1. 3C-SiC, C_Si–N_C, 3C polytype, charge +1, C3v symmetry: RPBE at r2SCAN's lattice average distance between the defect C atom and 3 neighboring C atoms 1.535 Å, average distance between the defect N atom and 3 neighboring Si atoms 1.795 Å